{"formula": "Pd(111) surface carrying 22.9 adsorbed fluorine atoms per nm², with no termination before adsorption", "case": "periodic surface cell, 0.79 nm² in area", "xc": "r2SCAN+rVV10", "remark": "a rebuilt layer, which a real surface needn't reach; from a provisional projection; r2SCAN+rVV10's magnetism here may be an artefact", "mean F-Pd ICOHP (added F bonded to 2 Pd) [eV]": -2.40, "mean F-Pd bond order ICOBI (added F bonded to 2 Pd)": 0.32}